RbO4Br (#62) by HSE06 -> calculated maximum gap around the Fermi energy 5.945 eV, calculated E_LUMO − E_HOMO 5.945 eV